Relaxed structures from a DFT study of interstitial Ta in GaAl3P4 (P-43m)

They can include metastable forms and reference structures, such as a clean host or a free molecule. Learned potentials proposed many of the starting structures, and made any amorphous part.

A periodic cell (Al36Ga12P48Ta, charge +1, atomic moments summing to 1.2 μB), relaxed in r2SCAN:
97
Lattice="5.4726 10.9453 5.4726 5.4726 5.4726 -10.9453 -5.4726 10.9453 -5.4726" pbc="T T T"
Al 2.611 16.241 -13.557
P 4.079 12.321 -12.312
P 1.265 14.981 -12.21
Al 2.739 19.137 -10.98
Ga 5.426 10.98 -10.918
Al 2.737 13.657 -10.908
Ga -0.046 16.434 -10.897
Ga 5.441 21.919 -10.898
P 4.116 9.547 -9.579
P 1.361 12.291 -9.564
P -1.394 15.037 -9.564
P 4.119 15.048 -9.588
P 1.385 17.785 -9.585
P 4.094 20.493 -9.585
P 6.833 23.263 -9.553
Al 5.51 8.193 -8.214
Al 2.779 10.953 -8.234
Al 0.005 13.691 -8.212
Al 5.485 13.674 -8.213
Al 2.751 16.412 -8.221
Al 0.011 19.141 -8.208
Al 5.475 19.138 -8.215
Al 2.723 21.861 -8.216
Al 8.201 21.878 -8.203
Al 5.433 24.598 -8.205
P 4.117 6.83 -6.864
P 1.449 9.49 -6.918
P -1.435 12.375 -6.884
P 1.386 15.04 -6.859
P 6.845 9.569 -6.847
P 4.111 12.313 -6.842
P 6.843 15.039 -6.846
P 4.104 17.78 -6.849
P 1.363 20.508 -6.839
P 6.839 20.508 -6.845
P 4.08 23.231 -6.842
Ga 0.137 10.788 -5.609
Al -2.854 13.795 -5.637
Al 2.783 8.173 -5.455
Ga 5.478 10.941 -5.471
Al 2.752 13.697 -5.479
Al 8.21 13.67 -5.485
Ga 0.021 16.385 -5.489
Ga 5.478 16.41 -5.484
Al 2.731 19.136 -5.481
Al 8.21 19.14 -5.481
Ga 5.47 21.875 -5.477
Ta -1.291 12.23 -4.177
P 1.363 6.851 -4.113
P 4.113 9.572 -4.1
P -4.03 12.292 -4.116
P 6.848 12.307 -4.108
P -1.352 14.967 -4.12
P 4.118 15.049 -4.106
P 9.582 15.042 -4.115
P 1.368 17.768 -4.109
P 6.85 17.77 -4.115
P 4.094 20.512 -4.111
P -1.449 9.528 -4.032
P 1.414 12.385 -4.04
Al 2.735 5.491 -2.751
Al 5.454 19.116 -2.778
Al 0.002 8.197 -2.715
Al 2.749 10.935 -2.723
Al 5.479 13.671 -2.74
Al -2.726 16.375 -2.746
Al 2.766 16.433 -2.748
Al 8.211 16.4 -2.745
Al -0.006 19.132 -2.75
Al 2.719 21.873 -2.748
Al 0.17 13.797 -2.616
P 1.266 4.191 -1.43
P 4.113 6.823 -1.37
P 1.389 9.555 -1.375
P -1.357 12.294 -1.446
P 4.113 12.308 -1.369
P 6.844 15.041 -1.373
P -1.377 17.77 -1.385
P 4.109 17.796 -1.362
P 1.367 20.498 -1.387
P 1.436 15.14 -1.269
Al 2.75 8.185 0.002
Ga 0.022 10.924 -0.026
Ga 5.472 10.931 -0.001
Al 2.764 13.66 0.023
Al 8.199 13.665 -0.003
Ga 5.478 16.409 -0.006
Al 2.709 19.139 -0.001
Ga 0.021 21.865 -0.016
P 1.382 6.824 1.373
P 4.103 9.564 1.365
P 1.371 12.301 1.363
P 6.834 12.303 1.365
P 4.104 15.054 1.37
Al 2.737 10.925 2.734
Al 5.447 13.659 2.714
P 4.107 12.299 4.103

A periodic cell (Al36Ga12P48Ta, charge -1), relaxed in r2SCAN:
97
Lattice="5.4726 10.9453 5.4726 5.4726 5.4726 -10.9453 -5.4726 10.9453 -5.4726" pbc="T T T"
Al 2.639 16.304 -13.589
P 1.306 14.998 -12.246
Al 2.743 19.128 -10.994
Ga 5.451 10.956 -10.933
Al 2.75 13.66 -10.929
Ga -0.028 16.422 -10.918
Ga 5.453 21.901 -10.919
P 4.119 9.548 -9.578
P 1.37 12.304 -9.58
P -1.379 15.033 -9.573
P 4.117 15.044 -9.583
P 1.38 17.787 -9.589
P 4.09 20.496 -9.589
P 6.837 23.259 -9.571
Al 5.52 8.18 -8.223
Al -2.727 10.944 -8.202
Al 2.774 10.953 -8.241
Al 0 13.674 -8.202
Al 5.486 13.666 -8.225
Al 2.739 16.407 -8.224
Al 0.007 19.137 -8.217
Al 5.476 19.143 -8.224
Al 2.732 21.865 -8.216
Al 5.455 24.606 -8.211
P 4.115 6.836 -6.858
P 1.447 9.502 -6.914
P 6.844 9.578 -6.853
P 4.114 12.316 -6.854
P -1.404 12.36 -6.881
P 1.379 15.048 -6.86
P 6.845 15.036 -6.853
P 4.109 17.778 -6.858
P 6.845 20.511 -6.851
P 1.367 20.506 -6.847
P 4.09 23.241 -6.846
Ga 0.13 10.808 -5.595
Al -2.81 13.76 -5.58
Al -2.742 8.213 -5.465
Al 2.774 8.173 -5.456
Ga -5.444 10.933 -5.468
Ga 5.477 10.938 -5.482
Al 2.735 13.681 -5.484
Al 8.213 13.667 -5.486
Ga 0.007 16.388 -5.475
Ga 5.483 16.41 -5.486
Al 2.741 19.139 -5.484
Al 8.221 19.144 -5.486
Ga 5.477 21.878 -5.476
Al 2.732 24.615 -5.474
Ta -1.313 12.245 -4.161
P 1.367 6.844 -4.106
P -1.433 9.539 -4.054
P 4.113 9.573 -4.104
P -4.065 12.299 -4.117
P 6.849 12.307 -4.108
P 1.407 12.377 -4.073
P -1.352 15.01 -4.127
P 4.117 15.045 -4.122
P 9.577 15.034 -4.114
P 1.377 17.782 -4.113
P 6.856 17.775 -4.117
P 4.1 20.511 -4.113
Al 2.746 5.479 -2.752
Al 2.727 10.952 -2.754
Al -2.711 16.373 -2.762
Al 2.759 16.421 -2.757
Al 5.462 19.122 -2.77
Al -0.011 8.216 -2.739
Al 5.473 13.673 -2.747
Al 0.106 13.765 -2.658
Al 8.219 16.403 -2.742
Al 0.004 19.142 -2.745
P 1.312 4.154 -1.418
P -1.371 6.841 -1.372
P 4.112 6.833 -1.376
P 1.379 9.569 -1.382
P -1.361 12.311 -1.413
P 4.11 12.304 -1.378
P 6.845 15.041 -1.379
P -1.373 17.774 -1.385
P 4.104 17.789 -1.374
P 1.372 20.508 -1.384
P 1.416 15.104 -1.313
Al 2.74 8.195 -0.013
Ga -0.005 10.939 -0.035
Ga 5.476 10.935 -0.008
Al 2.755 13.663 0.008
Ga 5.479 16.415 -0.009
P 1.386 6.827 1.363
P 4.106 9.566 1.357
P 1.373 12.302 1.36
P 6.842 12.299 1.362
P 4.105 15.05 1.365
Al 2.74 10.929 2.727
Al 5.461 13.662 2.716
Al 2.736 16.414 2.736
P 4.108 12.298 4.094

A periodic cell (Al36Ga12P48Ta, atomic moments summing to 0.6 μB), relaxed in r2SCAN:
97
Lattice="5.4726 10.9453 5.4726 5.4726 5.4726 -10.9453 -5.4726 10.9453 -5.4726" pbc="T T T"
Al 2.606 16.247 -13.559
P 4.085 12.314 -12.312
P 1.269 14.973 -12.211
Al 2.747 19.131 -10.995
Ga 5.434 10.969 -10.921
Al 2.738 13.65 -10.909
Ga -0.044 16.427 -10.902
Ga 5.444 21.91 -10.906
P 4.114 9.548 -9.575
P 1.361 12.292 -9.56
P -1.395 15.036 -9.563
P 4.113 15.044 -9.584
P 1.387 17.784 -9.592
P 4.091 20.492 -9.587
P 6.832 23.257 -9.556
Al 5.519 8.188 -8.223
Al 2.772 10.948 -8.227
Al -0.004 13.686 -8.202
Al 5.477 13.674 -8.212
Al 2.743 16.408 -8.22
Al 0.012 19.136 -8.214
Al 5.473 19.138 -8.218
Al 2.723 21.858 -8.215
Al 8.202 21.876 -8.203
Al 5.435 24.593 -8.202
P 4.118 6.833 -6.863
P 1.44 9.493 -6.905
P 6.846 9.574 -6.851
P -1.425 12.362 -6.893
P 1.378 15.047 -6.855
P 4.104 17.777 -6.852
P 4.106 12.315 -6.84
P 6.84 15.037 -6.844
P 9.579 17.767 -6.837
P 1.362 20.505 -6.84
P 6.84 20.505 -6.844
P 4.079 23.227 -6.839
Ga 0.128 10.806 -5.596
Al -2.799 13.793 -5.593
Al 2.778 8.167 -5.453
Ga -5.445 10.921 -5.467
Ga 5.477 10.938 -5.476
Al 2.739 13.695 -5.471
Al 8.208 13.671 -5.478
Ga 0.015 16.4 -5.482
Ga 5.478 16.41 -5.481
Al 2.735 19.136 -5.481
Al 8.213 19.139 -5.478
Ga 5.472 21.872 -5.472
Ta -1.31 12.238 -4.161
P 1.361 6.845 -4.105
P 4.117 9.565 -4.103
P -4.035 12.28 -4.105
P 6.845 12.305 -4.104
P -1.359 15.028 -4.117
P 9.577 15.035 -4.107
P 4.115 15.052 -4.106
P 1.373 17.778 -4.106
P 6.85 17.771 -4.11
P 4.097 20.504 -4.11
P -1.447 9.548 -4.032
P 1.419 12.375 -4.049
Al 5.454 19.115 -2.767
Al 2.731 5.481 -2.74
Al -0.012 8.207 -2.724
Al 2.744 10.936 -2.74
Al 5.473 13.671 -2.74
Al 0.13 13.803 -2.674
Al -2.726 16.392 -2.749
Al 2.756 16.426 -2.742
Al 8.213 16.399 -2.739
Al -0.002 19.139 -2.743
Al 2.732 21.875 -2.742
P -1.367 12.284 -1.45
P 1.288 4.163 -1.408
P 4.11 6.833 -1.374
P 1.383 9.561 -1.38
P 4.109 12.304 -1.372
P 6.842 15.039 -1.371
P -1.377 17.779 -1.377
P 4.101 17.792 -1.357
P 1.369 20.503 -1.381
P 1.416 15.114 -1.289
Al 2.742 8.194 -0.004
Ga -0.001 10.926 -0.035
Ga 5.471 10.932 -0.001
Al 2.754 13.657 0.017
Al 8.199 13.665 0.002
Ga 5.476 16.409 -0.002
Al 2.716 19.152 0.016
P 1.375 6.835 1.372
P 4.102 9.566 1.366
P 1.365 12.297 1.361
P 6.834 12.299 1.367
P 4.103 15.045 1.371
Al 2.735 10.927 2.735
Al 5.453 13.656 2.724

A periodic cell (Al36Ga12P48Ta, charge +2, atomic moments summing to 1.8 μB), relaxed in r2SCAN:
97
Lattice="5.4726 10.9453 5.4726 5.4726 5.4726 -10.9453 -5.4726 10.9453 -5.4726" pbc="T T T"
Al 2.729 21.865 -13.672
Al 2.594 16.268 -13.536
P 4.083 12.326 -12.321
P 1.274 14.961 -12.216
Al 2.726 19.156 -10.956
Ga 5.438 10.98 -10.926
Al 2.743 13.648 -10.901
Ga -0.035 16.426 -10.896
Ga 5.446 21.92 -10.904
P 4.12 9.55 -9.591
P 1.359 12.287 -9.559
P -1.39 15.03 -9.563
P 4.113 15.045 -9.58
P 1.381 17.782 -9.579
P 4.102 20.5 -9.581
P 6.845 23.267 -9.557
Al 5.491 8.208 -8.198
Al 2.785 10.95 -8.24
Al 0.014 13.689 -8.208
Al 5.482 13.675 -8.204
Al 2.752 16.416 -8.214
Al 0.009 19.145 -8.204
Al 5.474 19.141 -8.207
Al 2.723 21.864 -8.215
Al 8.203 21.875 -8.204
Al 5.429 24.589 -8.214
P 4.119 6.818 -6.859
P 1.464 9.475 -6.932
P 1.38 15.043 -6.853
P 6.837 9.574 -6.837
P -1.389 12.323 -6.834
P 4.105 12.31 -6.838
P 6.843 15.037 -6.844
P 4.104 17.782 -6.843
P 1.366 20.508 -6.839
P 6.839 20.512 -6.842
P 4.081 23.231 -6.843
Ga 0.161 10.779 -5.628
Al -2.877 13.813 -5.609
Al 2.788 8.166 -5.454
Ga 5.475 10.947 -5.461
Al 2.747 13.695 -5.486
Al 8.206 13.67 -5.48
Ga 0.025 16.403 -5.493
Ga 5.472 16.402 -5.486
Al 2.732 19.141 -5.477
Al 8.203 19.139 -5.481
Ga 5.467 21.877 -5.479
P 1.362 6.851 -4.116
P -1.389 9.578 -4.085
P 4.108 9.573 -4.098
P -4.058 12.298 -4.105
Ta -1.334 12.271 -4.135
P 1.366 12.327 -4.086
P 6.847 12.309 -4.103
P -1.362 14.995 -4.11
P 4.108 15.04 -4.102
P 9.58 15.041 -4.111
P 1.368 17.771 -4.105
P 6.847 17.762 -4.119
P 4.098 20.516 -4.106
Al 2.743 5.496 -2.759
Al 5.455 19.11 -2.785
Al 0.016 8.201 -2.715
Al 2.745 10.921 -2.715
Al 5.478 13.671 -2.737
Al 2.771 16.439 -2.75
Al 8.206 16.397 -2.742
Al -0.009 19.134 -2.748
Al 2.717 21.863 -2.743
Al 0.142 13.814 -2.593
P 1.274 4.183 -1.448
P 4.109 6.826 -1.369
P 1.384 9.556 -1.363
P -1.366 12.301 -1.414
P 4.107 12.306 -1.372
P 6.841 15.041 -1.369
P -1.375 17.773 -1.38
P 4.114 17.798 -1.36
P 1.361 20.503 -1.38
P 1.451 15.132 -1.275
Al 2.751 8.187 0.011
Ga 0.026 10.916 -0.002
Ga 5.474 10.927 -0.001
Al 2.768 13.651 0.03
Al 8.2 13.665 -0.006
Ga 5.477 16.406 -0.005
Al 2.713 19.144 -0.013
Ga 0 21.86 -0.021
P 1.377 6.827 1.375
P 4.104 9.566 1.367
P 1.368 12.303 1.369
P 6.842 12.302 1.369
P 4.105 15.052 1.37
Al 2.736 10.924 2.736
Al 5.443 13.65 2.707
P 4.103 12.302 4.104

A periodic cell (Al18Ga6P24Ta, charge +3, atomic moments summing to 0.9 μB), relaxed in r2SCAN with forces of up to 0.12 eV/Å left:
49
Lattice="-5.4726 -5.4726 5.4726 -5.4726 5.4726 5.4726 -5.4726 0 -10.9453" pbc="T T T"
Al -8.201 -0.032 -8.201
P -9.557 -1.365 -6.811
P -6.859 1.346 -6.845
Al -8.215 -2.767 -5.469
Ga -5.508 -0.029 -5.504
Al -8.218 2.702 -5.481
Ga -10.932 5.438 -5.461
Ga -10.925 -0.021 -5.438
P -9.593 -4.11 -4.113
P -6.87 -1.375 -4.118
P -4.163 1.309 -4.08
P -9.575 1.356 -4.101
P -12.294 4.09 -4.084
Al -2.674 0.025 -2.814
Al -10.973 -2.78 -2.741
Al -13.586 -0.085 -2.667
Al -8.233 -0.027 -2.749
Al -10.933 2.704 -2.734
Al -5.515 2.714 -2.747
P -9.621 -1.376 -1.4
P -4.076 -1.34 -1.406
P -12.313 1.371 -1.362
P -6.891 1.366 -1.392
P -9.587 4.095 -1.365
Al -8.415 -2.785 -0.016
Ta -5.47 -2.755 -0.012
Ga -10.979 -0.032 -0.02
Ga -5.452 0.184 -0.027
Al -8.244 2.717 -0.02
P -12.318 -1.396 1.35
P -9.577 1.313 1.337
P -6.857 -1.386 1.378
P -4.077 1.367 1.402
P -6.863 4.024 1.383
Al -13.768 -0.092 2.637
Al -10.951 2.711 2.587
Al -8.282 0.028 2.802
Al -5.451 2.717 2.758
Al -5.466 -2.779 2.933
P -6.878 -4.164 4.144
P -9.574 -1.438 4.088
P -12.373 1.327 4.088
P -6.811 1.314 4.092
P -4.105 4.096 4.104
Al -8.205 -2.755 5.495
Ga -10.963 -0.197 5.469
Al -8.058 2.715 5.463
P -6.833 -1.394 6.827
P -9.572 1.332 6.892

A periodic cell (Al18Ga6P24Ta, charge +5), relaxed in HSE06:
49
Lattice="-5.4726 -5.4726 5.4726 -5.4726 5.4726 5.4726 -5.4726 0 -10.9453" pbc="T T T"
P -6.874 -1.355 -9.541
P -6.927 1.349 -6.815
Al -8.236 -2.721 -5.688
Ga -5.348 0.162 -5.606
Al -8.267 2.756 -5.473
P -9.586 -4.093 -4.086
P -6.853 -1.356 -4.095
P -9.627 1.395 -4.129
P -4.139 1.353 -4.031
Al -10.967 2.755 -2.765
Al -11.194 -2.721 -2.74
Ta -8.222 -2.713 -2.726
Al -2.72 0.005 -2.697
Al -8.224 0.241 -2.724
Al -5.481 2.755 -2.685
P -6.863 -4.092 -1.36
P -9.593 -1.36 -1.352
P -12.309 1.354 -1.418
P -4.078 -1.33 -1.312
P -6.819 1.395 -1.319
P -9.615 4.053 -1.33
Ga -5.465 0.012 0.03
Al -8.179 2.756 0.025
Al -8.209 -2.721 0.24
Ga -11.093 0.159 0.151
P -12.303 -1.418 1.353
P -6.815 -1.327 1.414
P -9.519 1.351 1.368
P -4.132 1.392 1.374
P -6.868 4.115 1.403
Al -5.487 -2.741 2.748
Al -13.695 -0.2 2.748
Al -2.796 0.012 2.704
Al -5.488 2.726 2.747
Al -8.177 0.011 2.793
Al -10.725 2.752 2.763
P -6.865 -4.058 4.114
P -9.57 -1.358 4.091
P -4.157 -1.328 4.082
P -6.842 1.392 4.123
Ga -5.659 5.319 5.312
Al -8.25 -2.743 5.487
Ga -5.508 0.013 5.464
Al -8.195 2.73 5.484
Ga -10.783 -0.154 5.654
P -6.894 -1.329 6.807
P -9.581 1.414 6.857
Al -8.252 0.004 8.192
P -9.577 -1.36 9.563

A periodic cell (Al18Ga6P24Ta, charge +4, net moment 1 μB), relaxed in HSE06 with forces of up to 0.18 eV/Å left:
49
Lattice="-5.4726 -5.4726 5.4726 -5.4726 5.4726 5.4726 -5.4726 0 -10.9453" pbc="T T T"
P -6.873 -1.355 -9.54
P -6.914 1.351 -6.814
Al -8.246 -2.722 -5.643
Ga -5.363 0.129 -5.584
Al -8.266 2.745 -5.469
P -9.618 -4.112 -4.099
P -6.819 -1.337 -4.099
P -9.624 1.383 -4.116
P -4.128 1.347 -4.033
Al -10.971 2.75 -2.759
Al -11.158 -2.727 -2.739
Ta -8.213 -2.719 -2.723
Al -2.716 0.002 -2.694
Al -8.217 0.199 -2.722
Al -5.478 2.749 -2.691
P -6.848 -4.114 -1.352
P -12.331 1.367 -1.414
P -9.606 -1.357 -1.315
P -4.084 -1.341 -1.32
P -6.824 1.393 -1.323
P -9.609 4.054 -1.339
Ga -5.466 0.012 0.027
Al -8.184 2.753 0.024
Ga -11.09 0.117 0.101
Al -8.225 -2.705 0.215
P -12.308 -1.424 1.355
P -6.815 -1.335 1.411
P -9.533 1.335 1.351
P -4.129 1.396 1.376
P -6.864 4.123 1.391
Al -13.693 -0.183 2.739
Al -2.789 0.016 2.711
Al -5.487 2.742 2.745
Al -10.742 2.752 2.738
Al -5.479 -2.733 2.756
Al -8.182 0.01 2.779
P -6.869 -4.051 4.118
P -9.572 -1.356 4.09
P -4.146 -1.323 4.095
P -6.848 1.398 4.112
Ga -5.632 5.363 5.355
Al -8.247 -2.728 5.491
Ga -5.511 0.02 5.464
Al -8.195 2.735 5.485
Ga -10.816 -0.103 5.608
P -6.883 -1.328 6.822
P -9.578 1.418 6.857
Al -8.257 0.006 8.198
P -9.582 -1.358 9.576

A periodic cell (Al18Ga6P24Ta, charge +3, net moment 2 μB), relaxed in HSE06:
49
Lattice="-5.4726 -5.4726 5.4726 -5.4726 5.4726 5.4726 -5.4726 0 -10.9453" pbc="T T T"
P -6.826 -1.366 -9.55
P -6.838 1.373 -6.834
Al -8.389 -2.539 -5.587
Ga -5.472 0.034 -5.462
Al -8.241 2.735 -5.494
P -9.506 -4.129 -4.114
P -12.306 -1.36 -4.101
P -6.836 -1.402 -4.108
P -9.594 1.369 -4.104
Al -10.969 -2.767 -2.777
Al -8.196 0.036 -2.764
Al -2.685 0.047 -2.736
Al -10.972 2.717 -2.734
Al -5.349 -2.528 -2.563
P -9.465 -1.485 -1.492
P -6.854 1.371 -1.369
P -3.998 -1.258 -1.264
P -12.352 1.348 -1.301
P -9.664 4.012 -1.272
Ga -10.801 -0.245 -0.171
Al -8.175 -2.771 0.004
Ga -5.484 0.048 0.041
Al -8.195 2.724 0.033
P -6.857 -1.367 1.342
Ta -12.273 1.357 1.336
P -9.569 -4.102 1.373
P -12.315 -1.365 1.369
P -9.651 1.349 1.379
P -4.103 1.405 1.372
P -6.853 4.114 1.367
Al -5.503 -2.75 2.702
Al -8.224 -0.043 2.748
Al -2.722 0.045 2.7
Al -5.491 2.736 2.726
Al -10.923 -2.739 2.764
Al -13.808 -0.177 2.871
P -4.201 -1.261 3.998
P -12.277 1.347 4.035
P -6.805 -4.087 4.133
P -9.561 -1.395 4.106
P -6.884 1.384 4.071
P -4.117 4.078 4.095
Ga -5.466 5.422 5.446
Al -8.194 -2.737 5.482
Ga -10.899 -0.054 5.477
Ga -5.531 0.043 5.467
Al -8.178 2.721 5.508
P -9.575 1.368 6.842
Al -8.247 -0.044 8.209

A periodic cell (Al18Ga6P24Ta, charge +2, net moment 3 μB), relaxed in HSE06:
49
Lattice="-5.4726 -5.4726 5.4726 -5.4726 5.4726 5.4726 -5.4726 0 -10.9453" pbc="T T T"
P -6.82 -1.361 -9.555
P -6.841 1.37 -6.826
Al -8.369 -2.595 -5.622
Al -8.231 2.745 -5.485
Ga -5.49 0.008 -5.448
P -9.527 -4.124 -4.113
P -12.311 -1.368 -4.098
P -6.845 -1.428 -4.1
P -9.578 1.367 -4.105
P -4.106 1.368 -4.102
Al -10.964 -2.772 -2.768
Al -8.19 0.014 -2.763
Al -2.695 0.037 -2.743
Al -10.964 2.71 -2.74
Al -5.316 -2.596 -2.586
P -9.491 -1.466 -1.468
P -12.363 1.367 -1.352
P -6.844 1.37 -1.38
P -4.016 -1.266 -1.276
P -9.662 4.011 -1.273
Ga -10.799 -0.166 -0.158
Al -8.186 -2.775 0
Ga -5.488 0.042 0.036
Al -8.189 2.714 0.024
P -6.864 -1.368 1.346
Ta -12.291 1.342 1.343
P -12.333 -1.355 1.386
P -9.596 1.367 1.396
P -4.103 1.401 1.372
P -6.845 4.111 1.362
Al -5.5 -2.744 2.699
Al -2.723 0.039 2.707
Al -5.487 2.738 2.732
Al -10.929 -2.728 2.752
Al -8.216 -0.026 2.757
Al -13.822 -0.147 2.885
P -4.197 -1.268 4.011
P -6.812 -4.091 4.116
P -9.56 -1.39 4.106
P -12.286 1.349 4.054
P -6.871 1.385 4.091
P -4.113 4.085 4.094
Ga -5.459 5.442 5.448
Al -8.196 -2.74 5.476
Ga -10.909 -0.035 5.465
Ga -5.52 0.039 5.48
Al -8.182 2.734 5.508
P -9.578 1.368 6.836
Al -8.244 -0.029 8.205

A periodic cell (Al18Ga6P24Ta, charge +1, net moment 2 μB), relaxed in HSE06:
49
Lattice="-5.4726 -5.4726 5.4726 -5.4726 5.4726 5.4726 -5.4726 0 -10.9453" pbc="T T T"
P -6.816 -1.351 -9.566
P -6.837 1.366 -6.832
Al -8.351 -2.605 -5.643
Al -8.232 2.726 -5.48
Ga -5.504 -0.007 -5.433
P -9.503 -4.113 -4.119
P -6.849 -1.455 -4.098
P -12.315 -1.376 -4.097
P -9.586 1.357 -4.099
P -4.099 1.363 -4.103
Al -10.948 -2.778 -2.772
Al -8.189 -0.003 -2.762
Al -2.694 0.033 -2.743
Al -10.964 2.722 -2.737
Al -5.461 2.725 -2.717
Al -5.301 -2.606 -2.602
P -9.512 -1.453 -1.445
P -12.399 1.418 -1.39
P -6.85 1.362 -1.367
P -4.03 -1.255 -1.272
P -9.658 4.034 -1.278
Ga -10.843 -0.18 -0.117
Al -8.181 -2.783 -0.014
Ga -16.385 -0.013 -0.014
Ga -5.497 0.041 0.047
Al -8.195 2.727 0.026
Ta -12.258 1.31 1.307
P -12.375 -1.431 1.431
P -6.87 -1.374 1.354
P -9.565 1.419 1.432
P -4.104 1.402 1.377
P -6.834 4.118 1.36
Al -5.495 -2.74 2.702
Al -8.221 -0.011 2.75
Al -2.721 0.034 2.71
Al -5.482 2.747 2.739
Al -13.787 -0.175 2.849
P -4.202 -1.259 4.022
P -12.282 1.356 4.03
P -6.81 -4.092 4.115
P -9.565 -1.388 4.099
P -6.87 1.391 4.097
P -4.101 4.09 4.098
Ga -10.923 -0.018 5.446
Al -8.2 -2.737 5.47
Ga -5.528 0.04 5.488
Al -8.186 2.746 5.503
P -9.581 1.37 6.826
Al -8.235 -0.015 8.203

A periodic cell (Al18Ga6P24Ta, net moment 1 μB), relaxed in HSE06:
49
Lattice="-5.4726 -5.4726 5.4726 -5.4726 5.4726 5.4726 -5.4726 0 -10.9453" pbc="T T T"
P -6.83 -1.36 -9.572
P -6.835 1.378 -6.843
Al -8.299 -2.605 -5.602
Al -8.224 2.733 -5.471
Ga -5.503 0.007 -5.435
P -9.504 -4.124 -4.115
P -6.853 -1.398 -4.094
P -9.595 1.37 -4.095
Al -10.934 -2.775 -2.783
Al -8.191 0.012 -2.758
Al -5.34 -2.605 -2.656
Al -2.704 0.027 -2.745
Al -10.981 2.723 -2.727
Al -5.47 2.732 -2.725
P -9.514 -1.442 -1.44
P -12.398 1.408 -1.397
P -6.852 1.375 -1.357
P -4.049 -1.277 -1.295
P -9.658 4.04 -1.28
Ga -10.85 -0.17 -0.108
Al -8.166 -2.78 -0.027
Ga -16.383 -0.013 0
Ga -5.498 0.033 0.037
Al -8.207 2.729 0.039
Ta -12.266 1.314 1.315
P -9.563 -4.096 1.365
P -12.374 -1.417 1.428
P -6.856 -1.385 1.36
P -9.554 1.409 1.432
P -4.104 1.393 1.377
P -6.833 4.112 1.368
Al -5.483 -2.748 2.71
Al -8.218 -0.011 2.739
Al -2.721 0.028 2.719
Al -5.48 2.742 2.744
Al -13.787 -0.169 2.845
P -4.182 -1.282 4.043
P -12.285 1.345 4.027
P -6.812 -4.101 4.112
P -9.565 -1.387 4.096
P -6.865 1.382 4.103
P -4.099 4.09 4.098
Ga -10.937 -0.018 5.44
Al -8.203 -2.743 5.465
Ga -5.517 0.032 5.493
Al -8.197 2.739 5.496
P -6.846 -1.385 6.842
P -9.583 1.362 6.824
Al -8.223 -0.014 8.203

A periodic cell (Al18Ga6P24Ta, charge -1), relaxed in HSE06 with forces of up to 0.14 eV/Å left:
49
Lattice="-5.4726 -5.4726 5.4726 -5.4726 5.4726 5.4726 -5.4726 0 -10.9453" pbc="T T T"
Al -8.192 0.017 -8.22
P -6.842 1.381 -6.846
P -9.565 4.096 -6.843
Al -8.32 -2.653 -5.598
Al -8.204 2.746 -5.461
Ga -10.98 0.028 -5.428
Ga -5.505 -0.004 -5.44
P -9.537 -4.12 -4.118
P -6.833 -1.432 -4.114
P -9.568 1.369 -4.093
P -12.299 4.112 -4.105
Al -10.936 -2.778 -2.777
Al -8.157 -0.013 -2.782
Al -2.713 0.019 -2.759
Al -10.973 2.711 -2.732
Al -5.349 -2.654 -2.631
P -9.501 -1.439 -1.45
P -12.402 1.42 -1.406
P -6.844 1.375 -1.372
P -4.05 -1.281 -1.298
P -9.644 4.044 -1.297
Ga -10.821 -0.117 -0.138
Al -8.17 -2.78 -0.017
Ga -16.389 0.003 -0.004
Ga -5.504 0.028 0.033
Al -8.21 2.713 0.031
Ta -12.272 1.302 1.318
P -9.567 -4.095 1.367
P -12.357 -1.398 1.412
P -6.863 -1.374 1.377
P -9.549 1.419 1.444
P -4.109 1.384 1.384
P -6.831 4.097 1.365
Al -10.952 -2.728 2.728
Al -5.487 -2.747 2.711
Al -13.781 -0.12 2.835
Al -8.227 0.01 2.75
Al -5.48 2.741 2.756
P -6.832 -4.101 4.101
P -9.579 -1.381 4.1
P -4.186 -1.285 4.053
P -12.29 1.356 4.06
P -6.853 1.371 4.12
Ga -10.95 -0.003 5.447
Al -8.216 -2.743 5.464
Al -8.197 2.737 5.499
P -6.861 -1.39 6.849
P -9.585 1.361 6.827
Al -8.222 0.006 8.21

A periodic cell (Al18Ga6P24Ta, charge +5), relaxed in DD-RSH-CAM:
49
Lattice="-5.4726 -5.4726 5.4726 -5.4726 5.4726 5.4726 -5.4726 0 -10.9453" pbc="T T T"
P -6.876 -1.357 -9.537
P -6.932 1.351 -6.817
Al -8.236 -2.722 -5.689
Ga -5.35 0.16 -5.604
Al -8.267 2.757 -5.473
P -9.586 -4.095 -4.086
P -6.853 -1.357 -4.095
P -9.625 1.399 -4.127
P -4.138 1.354 -4.027
Al -10.967 2.756 -2.764
Al -11.195 -2.721 -2.74
Ta -8.221 -2.715 -2.726
Al -2.72 0.006 -2.697
Al -8.224 0.24 -2.724
Al -5.481 2.755 -2.685
P -6.862 -4.093 -1.36
P -9.593 -1.361 -1.352
P -12.311 1.356 -1.422
P -4.073 -1.332 -1.314
P -6.822 1.399 -1.321
P -9.613 4.049 -1.331
Ga -5.465 0.012 0.03
Al -8.179 2.757 0.026
Ga -11.09 0.157 0.149
Al -8.209 -2.721 0.24
P -12.305 -1.422 1.355
P -6.817 -1.33 1.417
P -9.514 1.352 1.37
P -4.129 1.395 1.377
P -6.871 4.113 1.406
Al -5.487 -2.742 2.748
Al -13.695 -0.202 2.748
Al -2.796 0.012 2.703
Al -5.488 2.727 2.747
Al -8.177 0.011 2.793
Al -10.724 2.752 2.763
P -6.868 -4.055 4.112
P -9.567 -1.361 4.088
P -4.155 -1.331 4.078
P -6.845 1.396 4.12
Ga -5.656 5.322 5.315
Al -8.251 -2.743 5.486
Ga -5.508 0.013 5.464
Al -8.194 2.73 5.485
Ga -10.786 -0.151 5.651
P -6.899 -1.331 6.81
P -9.578 1.417 6.859
Al -8.253 0.005 8.192
P -9.574 -1.362 9.561
